DFT results

compound & case & method & remark & log10 of the net rate per site in s⁻¹, ignoring competing reactions (150 °C) & log10 of the net rate per site in s⁻¹, ignoring competing reactions (250 °C) & log10 of the net rate per site in s⁻¹, ignoring competing reactions (350 °C) \\
\hline
amorphous SiO2 with 4.1 OH/nm² & reaction O-H* + HfI4 → O-HfI3* + HI at a full inhibitor layer of acetic acid (bound by AcOH + OH* → C2H3O2* + H2O; 3.4 per nm²), in-plane cell area 1.45 nm², pressure of the gas 10 Pa & transition-state theory on optB88-vdW//r2SCAN+rVV10 & not checked against measurements; a higher saddle may lie on the way; an unconfirmed saddle; one patch of a glass that a learned potential made; the slab has a lower form; with estimated vibrations & 3.5 & 3.9 & 3.8 \\